Q: What does DFT (LDA) give for rhombohedral Ca4GaSb [No. 166]?
A: The formation enthalpy is -0.62 eV/atom.

Task: estimate the r2SCAN+rVV10 result for ZnGeSe2 [P4mm] (on the lattice of SnGeSe2).
Answer: mean density of states in a window of roughly ±0.2 eV centred on E_F 0.181 states/eV per atom and average Fermi velocity 5.254 10⁵ m/s